Computed values

| Compound | System | Method | Remark | ΔE_form vs. Ru(s) [eV] | Shift in adsorption energy vs. the clean surface (positive if weaker) [eV] |
|---|---|---|---|---|---|
| ruthenium adatom on Ru(0001) with preadsorbed silicon at an areal density of 15.7 Si atoms/nm² | slab area 1.02 × 10⁻¹⁴ cm² per cell | r2SCAN+rVV10//rev-vdW-DF2 | the same calculation in rev-vdW-DF2 missed its lab check on clean surfaces; the layer is metastable | 0.00 | -1.37 |